Computed values

HSEsol run on Sb2SeTe2, isolated sheet finished: E_vac − E_CBM = 4.30 eV
RPBE run on B1 zinc monoxide finished: calculated electronic band gap = 1.21 eV [lab value: ZnO (phase not stated): band gap 3.37 eV (direct, bulk, approximate)]
LDA run on GaRhLi2 (space group F-43m), (001) in-plane biaxial strain of +3%, no out-of-plane cell relaxation finished: density of states within about 0.2 eV of the Fermi energy = 0.344 states/eV per atom, average vF = 7.434 10⁵ m/s
PBE+D3 run on Au2PbS3 (space group Cc) finished: calculated Eg^dir = 0.375 eV
SCAN run on SnPt2Mn2Sb (space group R3m) finished: total magnetic moment per atom = 1.34 μB per atom
PBEsol run on GaScYN3 (space group Imm2) (remark: without LO-TO splitting) finished: highest optical phonon frequency at Γ = 579 cm-1
PET-OMat-S (machine-learned potential) run on SrZrC4 (space group C2/m) finished: formation energy from the elements = -0.02 eV/atom
PBEsol run on dimanganese arsenide (space group P4/nmm), +2.4% [110] uniaxial strain, lateral dimensions fixed finished: density of states within about 0.2 eV of the Fermi energy = 0.562 states/eV per atom, spin polarization around the Fermi energy = -38.20 %, largest local spin magnetic moment μ_spin = 2.972 Bohr magnetons, energy difference ΔE with respect to the unstrained lattice = 5.543 meV atom⁻¹, σ_uniaxial (tensile > 0) = 5.825 GPa [lab value: unstrained Mn2As (Cu2Sb (C38) type, P4/nmm): ordered moment 3.5 μB (for Mn, 298 K, B site, neutron diffraction)]